- KBa$_4$Sr$_3$Bi$_3$Te$_3$ (R3), neutral Te vacancy, Te-rich: r2SCAN+rVV10 E$_f$ 4.5 eV
- Li2ZnZrO4 (I-4m2), neutral O vacancy, O-rich: r2SCAN E$_f$ 5.1 eV
- Li$_2$Mg$_2$HfO$_5$ (C2/m), neutral O vacancy, O-rich: r2SCAN E$_f$ 7.2 eV
- Ni$_5$Pd$_7$ (C2/m), neutral Ni vacancy, Ni-rich: r2SCAN E$_f$ 0.9 eV
- K$_8$Sr$_8$PbSn$_7$HCl$_{38}$F (P1), neutral Sn vacancy, Sn-rich: r2SCAN E$_f$ 0.0 eV
- Li2W5S12 (P2), neutral W vacancy, W-rich: r2SCAN+rVV10 E$_f$ 2.9 eV
- normal spinel MgGa$_2$O$_4$, neutral O vacancy, O-rich: r2SCAN E$_f$ 5.9 eV
- Tm$_{11}$Sb$_2$Te$_{20}$ (P2/m), neutral Te vacancy, Te-rich: r2SCAN+rVV10 E$_f$ 0.5 eV
- Ag$_3$TiCl$_6$ (P$\bar{3}$1c), neutral Ag vacancy, Ag-rich: r2SCAN E$_f$ -0.2 eV
- Mg$_2$AlSiSe$_4$ (P$\bar{3}$m1), neutral Se vacancy, Se-rich: HSE06 E$_f$ 2.3 eV
- Ca$_2$Mg$_2$Zn$_4$As$_2$Te$_3$Se$_2$ (R3m), neutral Te vacancy, Te-rich: r2SCAN+rVV10 E$_f$ 3.8 eV
- full-Heusler Fe$_2$VAl, neutral Fe vacancy, Fe-rich: r2SCAN E$_f$ 1.9 eV
- Na$_3$Mg$_2$NbO$_6$ (P6$_3$22), neutral Nb vacancy, Nb-rich: r2SCAN E$_f$ 16.6 eV
- BaCd4Al12S21 (Fmm2), neutral Cd vacancy, Cd-rich: r2SCAN E$_f$ -0.2 eV
- Na$_9$Ag$_3$BiNb$_3$O$_{16}$ (R3m), neutral O vacancy, O-rich: r2SCANh E$_f$ 2.1 eV
- Sc$_3$GaO$_6$ (R$\bar{3}$), neutral O vacancy, O-rich: r2SCAN E$_f$ 6.1 eV
- TlBi$_4$In$_6$AlS$_{18}$ (Pm), neutral S vacancy, S-rich: HSE06+D3 E$_f$ 0.9 eV
- Zn$_{19}$S$_{18}$ (P3m1), neutral Zn vacancy, Zn-rich: r2SCAN E$_f$ -0.5 eV
- Na$_2$LiBiO$_4$ (P4$_2$/mnm), neutral O vacancy, O-rich: r2SCAN+rVV10 E$_f$ 1.7 eV
- ordered MgHf$_{0.5}$Ti$_{0.5}$O$_3$ (R3), neutral O vacancy, O-rich: r2SCAN E$_f$ 6.8 eV
- Mg$_5$PdCd$_4$Si$_{10}$P$_{20}$ (I$\bar{4}$), neutral Mg vacancy, Mg-rich: r2SCAN E$_f$ 3.9 eV
- CaNd$_3$Ru$_4$O$_{12}$ (Pm), neutral O vacancy, O-rich: r2SCAN E$_f$ 4.1 eV
- Mn$_5$Ti(PO$_4$)$_6$ (P1), neutral Mn vacancy, Mn-rich: r2SCAN+U E$_f$ 5.6 eV
- B9C3N8 (P-4m2), neutral N vacancy, N-rich: r2SCAN E$_f$ 5.2 eV